First-principles data

formula, case, method, remark, isotropic hyperfine constant a(²⁵Mg) [MHz], anisotropic ²⁵Mg hyperfine coupling constant b (A∥ = a + 2b) [MHz]
magnesia, "Ti–vacancy defect pair (Ti_Mg–v_O), charge 0, spin 1, about C4v symmetry, nucleus: Mg with 5 O at 2.09 to 2.11 Å, 4.08 Å from the atom with the most spin", r²SCAN on HSE06 geometries, the isotropic part lacks core polarization, 5.67, 0.30